{"formula": "trigonal Zn3PbS3Te", "sg": "P3m1", "xc": "BEEF-vdW", "hole mass (harmonic mean over directions) [m_e]": 0.362}
{"formula": "tetragonal Zr2N2O", "sg": "I4/mmm", "xc": "TASK", "remark": "doubtful", "hole mass (harmonic mean over directions) [m_e]": 0.743}
{"formula": "rhombohedral Ca2AsPS6", "sg": "R3", "xc": "LDA", "hole mass (harmonic mean over directions) [m_e]": 1.320, "shear modulus (Hill average) [GPa]": 16.54, "Young's modulus (Hill average) [GPa]": 41.95, "highest zone-centre vibration of the computed cell [cm⁻¹]": 569.2, "energy of mixing from CaPS3 and CaAsS3 in the R-3 structure [meV/atom]": 2.881, "Poisson's ratio (Hill average)": 0.268}
{"formula": "tetragonal CdMgK2As2", "sg": "P-4m2", "xc": "PBEsol", "remark": "doubtful", "hole mass (harmonic mean over directions) [m_e]": 0.495}